DFT results

Q: What does SCAN+rVV10 give for V3Se in I-42m (+3% uniaxial strain along [001])?
A: The density of states within about 0.4 eV of the Fermi energy is 0.819 states/eV per atom.